amorphous InGaZnO4 of low density (5.53 g/cm³), O atom (bonded to 1 In, 1 Ga and 1 Zn; to 1 In, 1 Ga and 2 Zn without the defect; 2.98 Å from the defect) at an O vacancy (charge +2; the missing O was bonded to 2 In and 1 Ga; nearest metals In at 2.4 Å, In at 2.5 Å, Ga at 2.9 Å, Ga at 3.0 Å and Zn at 3.1 Å) by HSE06 on r2SCAN geometries (remark: such values missed their lab check; a learned potential made the glass) => C_Q(¹⁷O) 5.43 MHz